Calculated properties

Task: estimate the r²SCAN result for CsNaLa2O4 (P-6m2).
Answer: density 5.484 g/cc, mean nearest-neighbour distance 2.569 Å, unit-cell edge length a 3.707 Å, cell parameter along the c axis 12.66 Å and mean bond length between the Na site and its 6 nearest neighbours 2.709 Å

Task: estimate the r²SCAN result for Ti4N2PSe (P-6m2).
Answer: density 5.426 g/cc, mean nearest-neighbour distance 2.237 Å, unit-cell edge length a 3.204 Å, cell parameter along the c axis 11.34 Å and mean bond length between the N site and its 6 nearest neighbours 2.135 Å

Task: estimate the HSE result for K2Na2TiTe4 (C222).
Answer: density 3.003 g/cc, mean nearest-neighbour distance 2.936 Å, unit-cell edge length a 7.034 Å, lattice parameter b 14.72 Å, cell parameter along the c axis 7.291 Å and mean bond length between the K site and its 14 nearest neighbours 4.238 Å

Q: What does r²SCAN give for MgHfPdIn (F-43m)?
A: The density is 9.266 g/cc, the mean nearest-neighbour distance is 2.911 Å, the unit-cell edge length a is 6.724 Å and the mean bond length between the Hf site and its 8 nearest neighbours is 2.911 Å.